DFT results

RPBE on rescaled r2SCAN geometries run on Cu (Fm-3m), interstitial O paired with Mo substituting for Cu, 108-site supercell, 1.90 Å apart, sharing 3 host neighbours, O beside 3 Cu (remark: not checked against measurements) finished: binding energy (positive if they attract) = 0.543 eV